Within optB88-vdW, Ru2CoSn [Pm-3m] (remark: doubtful: it includes the strain energy of another functional's geometry) is found to have an energy relative to the ordered Fm-3m structure of 50.91 meV atom⁻¹.
Rb2ScAgBr6 [P4/mmm, #123] (P4/mmm order with 67% unlike pairs) was studied in TPSS (remark: doubtful: it includes the strain energy of another functional's geometry), where its energy relative to the ordered Fm-3m structure equals 16.41 meV atom⁻¹.
Within DFT-r2SCAN, Sr2ZrTiO6 [P4/mmm, #123] (P4/mmm order with 33% unlike pairs) (remark: doubtful: it includes the strain energy of another functional's geometry) is found to have an energy relative to the ordered Fm-3m structure of 22.15 meV atom⁻¹.
Within PET-MAD-S 1.6 (machine-learned potential), Sr2TiSnO6 [P4/mmm] (P4/mmm order with 67% unlike pairs) is found to have an energy relative to the ordered Fm-3m structure of 6.766 meV atom⁻¹.
Within r2SCAN0, Ba2ScSbO6 [P4/mmm] (P4/mmm order with 33% unlike pairs) (remark: doubtful: it includes the strain energy of another functional's geometry) is found to have an energy relative to the ordered Fm-3m structure of 94.45 meV atom⁻¹.
Within DFT-PBEsol, MnNi2Sb [P4/mmm] (P4/mmm order with 67% unlike pairs) (remark: doubtful: it includes the strain energy of another functional's geometry) is found to have an energy relative to the ordered Fm-3m structure of 43.35 meV atom⁻¹.
Ni2AuSn [Pm-3m, #221] was studied in DFT-PBEsol (remark: doubtful: it includes the strain energy of another functional's geometry), where its energy relative to the ordered Fm-3m structure equals 63.65 meV atom⁻¹.
Ni2CuSn [Pm-3m] was studied in DFT-r2SCAN (remark: doubtful: it includes the strain energy of another functional's geometry), where its energy relative to the ordered Fm-3m structure equals 118.2 meV atom⁻¹.
Within DFT-PBE, Ni2MnIn [P4/mmm] (remark: doubtful) is found to have an energy relative to the ordered Fm-3m structure of 25.53 meV atom⁻¹.
Cs2LiLaCl6 [P4/mmm, #123] (P4/mmm order with 67% unlike pairs) was studied in DFT-PBEsol (remark: doubtful: it includes the strain energy of another functional's geometry), where its energy relative to the ordered Fm-3m structure equals 55.45 meV atom⁻¹.
Within LAK, Pb2TiSnO6 [P4/mmm] (P4/mmm order with 33% unlike pairs) (remark: doubtful: it includes the strain energy of another functional's geometry) is found to have an energy relative to the ordered Fm-3m structure of 7.583 meV atom⁻¹.
WMoO6 [P4/mmm, #123] (P4/mmm order with 67% unlike pairs) was studied in PW91 (remark: doubtful: it includes the strain energy of another functional's geometry), where its energy relative to the ordered Fm-3m structure equals -1.758 meV atom⁻¹.
BaSrTi2O6 [P4/mmm, #123] (P4/mmm order with 67% unlike pairs) was studied in DFT-HSE06 (remark: doubtful: it includes the strain energy of another functional's geometry), where its energy relative to the ordered Fm-3m structure equals -3.232 meV atom⁻¹.
Cs2ScAgCl6 [P4/mmm] (P4/mmm order with 33% unlike pairs) was studied in DFT (LDA) (remark: doubtful: it includes the strain energy of another functional's geometry), where its energy relative to the ordered Fm-3m structure equals 57.49 meV atom⁻¹.
Within PET-OMAD-S (machine-learned potential), K2NaScF6 [P4/mmm, #123] (P4/mmm order with 33% unlike pairs) is found to have an energy relative to the ordered Fm-3m structure of 93.47 meV atom⁻¹.
Within PW91, Cs2AgBiBr6 [P4/mmm, #123] (P4/mmm order with 67% unlike pairs) (remark: doubtful: it includes the strain energy of another functional's geometry) is found to have an energy relative to the ordered Fm-3m structure of 30.71 meV atom⁻¹.